Simulation summary

Calculations on cubic Cu3P (Pm-3m, cubic) with rev-vdW-DF2 (remark: without LO-TO splitting) yield a highest Γ-point phonon frequency of 423 cm⁻¹. Calculations on trigonal Pt2Se4Te2Ti (P-3m1, trigonal) (under uniaxial strain of +2% in the [11-20] direction) with HSE06+D3(BJ) yield a DOS within ~0.2 eV of E_F of 0.175 states/eV per atom, a spin polarization near the Fermi level of 48.02 %, a max. atomic spin moment m_s of 0.386 μ_B, a total energy per atom referenced to zero strain of 2.236 meV per atom and a tension-positive uniaxial stress of 1.966 GPa. With HSE, we obtain for hexagonal BPt3 (P6_322, hexagonal) a DOS within ~0.2 eV of E_F of 0.275 states/eV per atom. Calculations on MoCu4Al3 (P4/mmm) with HSE yield a formation enthalpy of -0.06 eV atom⁻¹. Calculations on Ti3Pt2PdIn2Al (Amm2) with r²SCAN yield an atomic volume of 16.9 A^3/atom. Calculations on hexagonal Co3Ga2Sr (P6/mmm, hexagonal) with GGA-PBEsol yield an elastic stiffness coefficient c13 of 86.87 GPa, an elastic stiffness coefficient c33 of 217.6 GPa, an elastic stiffness coefficient c44 of 77.57 GPa, a max. atomic spin moment m_s of 0.644 μ_B, a Poisson's ratio (Voigt–Reuss–Hill average) of 0.275 and a speed of sound (longitudinal, polycrystalline) of 5.201 km s⁻¹. With r²SCAN, we obtain for monoclinic Ge2S2Te (Cc, monoclinic) a harmonic average of the effective mass of holes over crystal directions of 1.280 m₀, an arithmetic mean of the Voigt and Reuss shear moduli of 4.79 GPa, a polycrystalline Young's modulus (Hill) of 11.86 GPa, a Poisson's ratio (Voigt–Reuss–Hill average) of 0.237, a speed of sound (longitudinal, polycrystalline) of 2.101 km s⁻¹ and a polycrystalline transverse sound velocity of 1.233 km s⁻¹. Calculations on orthorhombic Ba2O5W (Pnma, orthorhombic) (under uniaxial strain of +3.6% in the [100] direction, other dimensions fixed) with r²SCAN (remark: without LO-TO splitting) yield a highest Γ-point phonon frequency of 833 cm⁻¹. Calculations on Au2GeS3 (Cc) with GGA-PBEsol yield an atomic volume of 21.6 A^3/atom. With DFT-LDA, we obtain for BaAu2SiTe3Se (P1) a computed smallest valence-to-conduction band gap at the same k-point of 0.796 eV. With GGA-PBEsol, we obtain for Cu3Te2 (P-3m1) (on the lattice of Ag3Te2) a DOS within ~0.2 eV of E_F of 0.475 states/eV per atom, a polarization-averaged intraband plasma energy of 3.756 eV, an unscreened plasma energy in the basal plane of 3.995 eV, a Drude ħω_p (c-axis component) of 3.226 eV, a ρ × λ (directional average) of 19.46 10⁻¹⁶ Ω m² and a basal-plane ρλ of 18.11 10⁻¹⁶ Ω m². With r2SCAN+D3(BJ), we obtain for rhombohedral S2Sn (R-3m, rhombohedral) (under biaxial strain of +1.6% in the (0001) plane, other dimensions fixed) a total energy per atom referenced to zero strain of 6.056 meV per atom and a mean in-plane stress (negative in compression) of 2.536 GPa.